Simulation summary

[r²SCAN] cubic PrCr2Al20 (Fd-3m, cubic): shear modulus of elasticity = 58 GPa, Young's modulus = 144 GPa
[r2SCAN+rVV10] triclinic Bi8Ge7TcTe20 (P1, triclinic): net spin moment = 0.00 μ_B/atom
[r²SCAN] tetragonal Ti4MoIr3(213) slab (I4/mmm, tetragonal): γ_surf = 2.69 J/m^2
[r²SCAN] monoclinic Ga5P3Te3(010) slab (Pc, monoclinic) (remark: on (010), next to Ga and Te): E_a(H2(g) dissociative adsorption, r2SCAN) = 0.767 eV, r2SCAN saddle-point energy for H2 dissociation = 0.77 eV, r2SCAN dissociative adsorption energy of H2 (adjacent fragments) = -0.06 eV
[r2SCAN+rVV10, against HSE06's band edges] Mg2TeSe (R3m), Bi on Te's site: E_C − E_D = 2.00 eV, energy of the defect's acceptor level (E_VBM = 0) = 1.52 eV, trap depth of the deepest defect level, relative to the nearest band edge = 1.11 eV, defect-related photoluminescence (PL) peak energy = 1.09 eV, classical energy barrier to non-radiative capture at the defect = 0.69 eV
[r²SCAN] hexagonal Ti8AlC4 (P63/mmc, hexagonal): K_0 = 144 GPa
[r2SCAN+rVV10] BiSc4Se3 (Pmmm): enthalpy of formation = -1.54 eV/atom
[r²SCAN] orthorhombic KLuZnSe3(010) slab (Cmcm, orthorhombic): IP = 3.25 eV
[HSE] Bi3ScO6 (Ia-3): computed min. direct gap = 3.28 eV
[r2SCAN+rVV10] monoclinic HoCrO4Cl(001) slab (C2/m, monoclinic) (remark: 4f levels left out): semilocal EA = 6.22 eV, E_vac − E_VBM (semilocal DFT) = 7.78 eV
[r²SCAN] tetragonal ScZnGa2(111) slab (P4/mmm, tetragonal): γ_surf = 1.36 J/m^2
[r²SCAN] tetragonal Mo2O3(210) slab (P4/mbm, tetragonal): γ_surf = 0.64 J/m^2
[r²SCAN] orthorhombic Nb6C5 (Pmmm, orthorhombic): shear modulus of elasticity = 179 GPa, Young's modulus = 442 GPa
[derived from HSE06, and from the study of self-trapping (r2SCAN, with the carrier's self-interaction removed), with any spin-orbit correction] orthorhombic Mg2InPN4 (Pmn21, orthorhombic): computed bandgap with any SOC correction, minus the depth of the hole polaron level = 2.65 eV
[r²SCAN] rhombohedral Hf12TiN7 (R-3, rhombohedral), Co in an interstitial position (Co_i): binding energy of a single interstitial Co atom = -1.48 eV, volume change on inserting one Co atom = 13.7 Å³, change in total magnetization of the cell upon insertion of one Co atom = 0.00 μB
[r²SCAN] tetragonal Ti3Ir3Al2 (P4/mmm, tetragonal): mass per unit volume = 10.69 g/cm^3, energy above the convex hull of competing phases = 128 meV atom⁻¹, cohesive energy = 6.18 eV/atom, N(E_F) = 0.53 per eV per atom